compound	system	method	remark	¹⁷O isotropic hyperfine coupling constant [MHz]	¹⁷O hyperfine coupling Axx (smallest-magnitude principal value) [MHz]	intermediate-magnitude ¹⁷O A-tensor principal component [MHz]	largest-magnitude ¹⁷O A-tensor principal component [MHz]
amorphous InGaZnO4	O atom (neighbours Ga at 1.84 Å (which has 3 O), Zn at 1.97 Å (4 O), In at 2.15 Å (4 O); 2.6 Å from the defect) at an O vacancy holding one H (charge 0; as H on metal; the missing O was bonded to 1 Ga and 2 Zn; nearest metals Ga at 1.7 Å, Zn at 2.1 Å, In at 2.6 Å, Zn at 3.0 Å and Zn at 3.4 Å)	LAK on r2SCAN geometries	not checked against measurements; a learned potential made the glass; this form is never the stable one in HSE06	-78.0	-62.0	-62.0	-110
amorphous multicomponent oxide with In, Ga and Zn cations in a mole ratio of 1:3:6	O atom (neighbours Zn at 1.89 Å (which has 4 O), Ga at 1.93 Å (3 O), Zn at 2.10 Å (4 O), Zn at 2.11 Å (5 O); 3.66 Å from the defect) at an O vacancy holding one H (charge 0; as H on metal; the missing O was bonded to 2 Ga and 1 Zn; nearest metals Ga at 1.8 Å, Zn at 2.0 Å, Ga at 2.4 Å, Zn at 2.5 Å and Zn at 3.1 Å)	DFT (r2SCAN)	not checked against measurements; a learned potential made the glass; it may ionize in a larger cell; this form is never the stable one in HSE06	-54.1	-41.8	-41.9	-78.5